| crystal | symmetry | system | theory | remark | formation energy [eV/atom] | measured |
|---|---|---|---|---|---|---|
| Al3 Rh4 Sc1 | Pmmm, orthorhombic | - | SCAN | doubtful: it includes the strain energy of another functional's geometry | -1.25 | - |
| LiMnAs | P4/nmm | - | PET-OMat-S (machine-learned potential) | not the ground state | -0.31 | - |
| Ag1 Au5 Hg1 Pd2 | P-1, triclinic | P-1 order with 100% unlike pairs | PET-MAD-S 1.6 (machine-learned potential) | - | -0.06 | - |
| Ga4 In1 P5 | Cm, monoclinic | - | MACE-MPA-0 (machine-learned potential) | - | -0.38 | - |
| As1 In6 P3 Sb2 | P3m1, trigonal | - | HSE06 hybrid DFT | doubtful: it includes the strain energy of another functional's geometry | -0.25 | - |
| In3 Ni4 Sb2 Sn3 | R3m, rhombohedral | - | DFT (PBEsol) | - | -0.20 | - |
| S8 Sn1 Ti2 Zr1 | C2/m, monoclinic | - | PET-MAD-S 1.6 (machine-learned potential) | - | -1.32 | - |
| Fe3 Ga1 Tl2 | P4/mmm, tetragonal | - | DFT (PBEsol) | - | 0.41 | - |
| C8H10Se4 | P21, monoclinic | - | r²SCAN+D3(BJ) | - | 0.03 | - |
| Mo3B4 | Immm | - | RPA@r²SCAN | - | -0.42 | - |
| Ba1 O3 Ti1 | I4/m, tetragonal | - | DFT (PBEsol) | - | -3.10 | Ba1 O3 Ti1 (P4mm): formation enthalpy -1659.8 kJ/mol, or -3.4405 eV/atom (298 K) |
| TaZnAl2 | P4/mmm | - | MACE-MPA-0 (machine-learned potential) | - | -0.17 | - |
| Ag1 As1 Ni1 | F-43m, cubic | - | optB88-vdW | - | 0.16 | - |
| Gd3MgCd12 | P-6m2 | - | HSE06 hybrid DFT | doubtful: it includes the strain energy of another functional's geometry | -0.21 | - |
| Co1 Mo5 Ti2 | Pmmm, orthorhombic | - | HSE06 hybrid DFT | - | -0.10 | - |
| C18H12P4 | P-1, triclinic | - | DFT-LDA | doubtful: it includes the strain energy of another functional's geometry | 0.24 | - |
| C1 Nb1 Ti1 | R3m, rhombohedral | - | DFT (PBEsol) | - | -0.60 | - |
| Cu1 Ga1 Ir1 Zn1 | I-4m2, tetragonal | - | PET-OMat-S (machine-learned potential) | - | -0.23 | - |
| ScRhNiSn | F-43m | - | PET-OMat-S (machine-learned potential) | - | -0.67 | - |
| Ag2 As1 In1 S4 | I-4, tetragonal | - | MS2 | doubtful: it includes the strain energy of another functional's geometry | -0.11 | - |
| BaVSe2H | P4/mmm | - | LAK | not the ground state; doubtful: it includes the strain energy of another functional's geometry | -1.13 | - |
| Hg1 Mg2 S2 Se1 | R3m, rhombohedral | - | vdW-DF-cx | doubtful: it includes the strain energy of another functional's geometry | -1.14 | - |
| In3Al4P4Bi3 | R3m | - | r2SCAN meta-GGA | - | -0.22 | - |
| Ti2AuAg | Pmma | - | r2SCAN meta-GGA | - | -0.28 | - |